Compound	Symmetry	System	Method	Mean density of states in a window of roughly ±0.4 eV centred on E_F [states/eV per atom]
PbHCl	P6₃/mmc, hexagonal	neutral interstitial fluorine (Fᵢ), supercell of 24 atoms	vdW-DF-C09	0.127
TaSiC₂	P3m1, trigonal	bismuth substituting for silicon (BiSi) (site 3 of 3), 1/9 substitution	PBE	0.299
TiNbSi4	F222	neutral Ti vacancy, 36-atom cell	PBEsol	0.314
Hf3TiC2N2	R3m	-	PBEsol	0.255
fluorite-type lutetium dihydride	Fm-3m, cubic	titanium substituting for lutetium (TiLu), 1/8 substitution	r²SCAN	0.199
Sn₉Si₇	Cmm2, orthorhombic	-	PBEsol	0.085
α-titanium	-	neutral interstitial oxygen (Oᵢ), supercell of 36 atoms	r²SCAN	1.010
ZrTiPt₂Si₄	Pm, monoclinic	-	PBE	0.470